{"formula": "C2 Pb1 Si1 (11-20)", "sg": "R3m", "case": "3.4 Å film", "xc": "PET-OMAD-S (machine-learned potential)", "surface energy [J/m²]": 1.16}
{"formula": "MnFeCo2", "sg": "P4mm", "case": "(110) surface, 6.9 Å film", "xc": "MEAM (force field)", "surface energy [J/m²]": 2.01}
{"formula": "fluorite-type BaCl2 (111)", "case": "8.5 Å film", "xc": "PBE", "surface energy [J/m²]": 0.17}
{"formula": "B1 HfN (001)", "case": "6.7 Å film", "xc": "PBE", "remark": "doubtful: it includes the strain energy of another functional's geometry", "surface energy [J/m²]": 1.34}
{"formula": "Ba1 Tl2 (10-11)", "sg": "P6_3/mmc", "case": "8.0 Å film", "xc": "vdW-DF-C09", "surface energy [J/m²]": 0.82}
{"formula": "MoP", "sg": "P-6m2", "case": "(11-20) surface, 6.4 Å film", "xc": "r²SCAN+rVV10", "remark": "doubtful: it includes the strain energy of another functional's geometry", "surface energy [J/m²]": 2.78}
{"formula": "face-centered cubic Rh (001)", "case": "5.7 Å film", "xc": "PET-MAD-S 1.6 (machine-learned potential)", "surface energy [J/m²]": 2.60}
{"formula": "Au1 Cu1 Sn2 (10-10)", "sg": "P-3m1", "case": "14.7 Å film", "xc": "PBEsol", "surface energy [J/m²]": 0.82}
{"formula": "As1 In3 N1 Sb1 (11-20)", "sg": "P3m1", "case": "6.3 Å film", "xc": "PBEsol", "remark": "doubtful: it includes the strain energy of another functional's geometry", "surface energy [J/m²]": 0.36}
{"formula": "Al4 As1 P3 (11-20)", "sg": "R3m", "case": "5.9 Å film", "xc": "MACE-MPA-0 (machine-learned potential)", "surface energy [J/m²]": 0.78}
{"formula": "C1 Si1 (10-10)", "sg": "P6_3/mmc", "case": "7.4 Å film", "xc": "LDA", "surface energy [J/m²]": 3.57, "measured": "C1 Si1 (hexagonal, P63mc): mean surface energy 3 J/m²"}
{"formula": "fcc Ti (110)", "case": "4.3 Å film", "xc": "SevenNet-l3i5 (machine-learned potential)", "surface energy [J/m²]": 1.32, "measured": "Ti (P63/mmc): mean surface energy 1.7 J/m²"}